Calculated properties

Crystal, System, Functional, Remark, Net Mo growth per cycle (400 °C) [atoms/nm²]
Mo thermal ALD process Mo(C₆H₆)₂/CH₃CH₂I/H₂ on Mo(110), "doses: 10 Pa for 2 s then 100 Pa for 10 s then 100 Pa for 10 s, with 5 s purges", a mean-field microkinetic model on optB88-vdW//rev-vdW-DF2 (worse than guessing on published processes), "this model missed its lab check; the model has no sink for the precursor's carbon, so any that stays limits growth; no growth of Mo, with solid C favoured; that may be false, as this functional puts deposition too far uphill; the precursor alone deposits more if its residues can form a compound; a gap in growth may be false, as a full layer can jam in the model", 0.00